First-principles data

## MgGeO2 (#99), P = 3 GPa
rev-vdW-DF2 results
remark: doubtful
directionally averaged hole effective mass (harmonic mean): 1.696 m_0

## ordered Al0.5Ga0.5P (#156), (0001)-plane biaxial strain: +2%
GLLB-SC results
directionally averaged hole effective mass (harmonic mean): 0.321 m_0

## Ca4ZnO5 (I4/mmm)
PBE results
remark: doubtful
directionally averaged hole effective mass (harmonic mean): 1.100 m_0

## Sr2CaTi3O9 (P4/mmm), at 4.5 GPa
LAK results
remark: doubtful
directionally averaged hole effective mass (harmonic mean): 1.150 m_0

## magnesium cadmium zinc sulfide MgCdZn2S4 (#156), (0001)-plane biaxial strain: +1.5%
mBJ results
directionally averaged hole effective mass (harmonic mean): 0.795 m_0

## half-Heusler ZrCoBi, (110)-plane biaxial strain: +4.5%
r2SCAN results
directionally averaged hole effective mass (harmonic mean): 0.325 m_0
elastic strain energy: 50.55 meV per atom
half-trace of the in-plane stress tensor (compression negative): 8.453 GPa

## TiSi2O6 (#5), (100)-plane biaxial strain: -1%
PBEsol results
directionally averaged hole effective mass (harmonic mean): 2.783 m_0

## defect chalcopyrite zinc thiogallate (#82)
GLLB-SC results
directionally averaged hole effective mass (harmonic mean): 0.505 m_0

## cubic sodium tantalate (#221)
PBE results
remark: doubtful
directionally averaged hole effective mass (harmonic mean): 1.665 m_0

## barium aluminum tantalate (Ba2AlTaO6) (#123), under biaxial strain of +2% in the (001) plane, other dimensions fixed
PBEsol results
remark: doubtful
directionally averaged hole effective mass (harmonic mean): 1.341 m_0

## Al3P2As (#9)
RPBE results
directionally averaged hole effective mass (harmonic mean): 0.321 m_0

## cassiterite (tin dioxide)
r2SCAN results
directionally averaged hole effective mass (harmonic mean): 1.426 m_0